Simulation summary

With r²SCAN+D3(BJ), we obtain for monoclinic Hf2ZrS4Se2 [C2] a formation energy from the elements of -1.8 eV/atom.
Calculations on Mo substituting for In in hexagonal Ni3In (sublattice concentration 1/6) with BEEF-vdW yield an average DOS within approximately ±0.4 eV of the Fermi level of 1.099 states/eV per atom, a total magnetization of the cell of 0.001 μB and a maximum atom-resolved spin moment of 0.000 μB.
With DFT-HSE06, we obtain for a (100)-oriented orthorhombic BeHgS2 surface [Pmn21] (film 3.7 angstroms in thickness) an electron affinity χ of 3.4 eV.
Calculations on a (100)-oriented tetragonal La2AgGa2 surface [P4/mbm] (film 10.6 angstroms in thickness) with DFT-r2SCAN yield a surface energy σ of 1.0 J/m².
Calculations on Ca substituting for Ta in Ba2LaTaO6 [R-3] (1 in 4) with DFT-HSE06 yield an energy of substitution of 9.9 eV.
Calculations on the (10-10) surface of ZrNbMn4 [P-3m1] (8.3 Å film) with r²SCAN+rVV10 yield a work function Φ of 4.0 eV.
With MACE-MPA-0 (machine-learned potential), we obtain for Os substituting for Fe in tetragonal Mn3FeAl4 [P4/mmm] (sublattice concentration 1/4) (remark: doubtful: it relaxed to a cell whose proportions differ from the given one's by over 8%) an energy of substitution of 0.0 eV.
Calculations on a (010)-oriented monoclinic Y3Sc7 surface [C2/m] (film 9.4 angstroms in thickness) with DFT-r2SCAN yield a work function Φ of 2.8 eV.
Calculations on neutral antisite Al on the Pd sublattice (next to 1 Al, 6 Pd and 7 Sc) in trigonal Sc2Pd3Al [P-3m1] (calculated in a cell of 48 atoms) with HSEsol yield an average DOS within approximately ±0.4 eV of the Fermi level of 0.417 states/eV per atom.
Calculations on orthorhombic Ca2Zn2PS2Cl [Imm2] with DFT-HSE06 yield a calculated band gap of 1.6 eV.
With DFT-PBEsol, we obtain for a (100)-oriented tetragonal Y4BiTe3 surface [I4/mmm] (film 12.2 angstroms in thickness) a work function Φ of 3.4 eV.
With DFT-r2SCAN, we obtain for neutral antisite Zn on the Ta sublattice in tetragonal TaCu2Zn3 [P4/mmm] (calculated in a cell of 24 atoms) a mean radial shift ⟨Δr⟩ of the defect's first neighbours (negative if inward) of -0.025 Å and a maximum atomic displacement in the host lattice of 0.046 Å.
With DFT-HSE06, we obtain for a (100)-oriented tetragonal double perovskite Ba2YTaO6 surface (film 11.8 angstroms in thickness) an average nearest-neighbor distance of 2.115 Å, a film thickness (nucleus to nucleus) of 10.99 Å and a minimum nearest-neighbour distance of 1.845 Å.
With rSCAN, we obtain for cubic Al4AsP3 [Pm-3m] a formation energy from the elements of -0.4 eV/atom.
Calculations on a (001)-oriented tetragonal Y4Ga2N surface [I4/mmm] (film 22.3 angstroms in thickness) with r²SCAN+D3(BJ)+SOC yield an average DOS within approximately ±0.2 eV of the Fermi level of 0.470 states/eV per atom.
With DFT-PBEsol, we obtain for monoclinic CaMg6Cu6 [C2/m] an average DOS within approximately ±0.4 eV of the Fermi level of 0.414 states/eV per atom.
With DFT-r2SCAN, we obtain for LuMnRuSi2 [I-4m2] a magnetic moment per atom of 0.6 μB per atom.
Calculations on cubic Cs2HgF6 [Fm-3m] with DFT-PBEsol (remark: doubtful: the cells may be in different spin or electronic states, so their differences needn't come from the stated change) yield an average DOS within approximately ±0.2 eV of the Fermi level of 1.117 states/eV per atom.
With PET-MAD-S 1.6 (machine-learned potential), we obtain for orthorhombic Au4MgIn7 [Immm] (dopants on nearby sites) an E(pair) − E(isolated defects) of 0.130 eV.
With HISS, we obtain for the (010) surface of LaTaN2O [Pbcm] (11.2 Å film) an ionization potential of 6.1 eV.
Calculations on a (001)-oriented tetragonal LaVO4 surface [I41/a] (film 8.9 angstroms in thickness) with DFT (LDA) yield an electron affinity χ of 4.1 eV.
With DFT-r2SCAN, we obtain for Ag substituting for Ti in monoclinic Ti2Mo3Si3 [C2/c] (sublattice concentration 1/8) a lattice constant a of 10.91 Å, a unit cell dimension b of 9.682 Å, a unit-cell edge length c of 4.948 Å, a mean dopant-site bond length (CN = 15) of 2.921 Å and a ΔV/V (per-atom volumes) of 0.345 %.
Calculations on a (101)-oriented tetragonal Mg3PtAu2 surface [P4/mmm] (film 9.1 angstroms in thickness) with BLYP yield a calculated band gap of 0.0 eV.
With DFT-PBEsol, we obtain for GdPtAl4Ge2 [C2/m] a lattice constant a of 7.184 Å, a unit cell dimension b of 4.152 Å, a unit-cell edge length c of 10.63 Å, a density ρ of 6.510 g/cm^3, an average nearest-neighbor distance of 2.587 Å and a mean Pt–neighbor distance (8 nearest neighbors) of 2.520 Å.